{"compound": "Ra3Tc2O8", "space_group": "R-3m", "method": "r²SCAN", "m* of holes parallel to the (001) plane [mₑ]": 7.4, "m_h* along c [mₑ]": 18}
{"compound": "hexagonal GaZn5", "space_group": "P-62m", "method": "r²SCAN", "spectral width of the hyperbolic regime [eV]": 0.00, "interband ε_2 averaged over 800–2500 nm": 35}
{"compound": "K3TlPo2", "space_group": "Ibam", "method": "r2SCAN+rVV10", "convex hull distance ΔE_hull [meV per atom]": 30, "energy of cohesion [eV/atom]": 2.51, "ρ_calc [g/cc]": 4.95, "spin-orbit-corrected formation energy per atom [eV/atom]": -0.777}
{"compound": "trigonal Th2CH2", "space_group": "P-3m1", "method": "r²SCAN", "plasma energy ħω_p [eV]": 3.55, "square root of the mean-square Fermi velocity [×10⁵ m/s]": 5.85, "figure of merit ρ_0λ [×10⁻¹⁶ Ω m²]": 23.3, "smallest principal plasma frequency [eV]": 3.43, "plasma frequency along the direction where it is highest [eV]": 3.80, "ρλ product along the best axis [×10⁻¹⁶ Ω m²]": 20.2}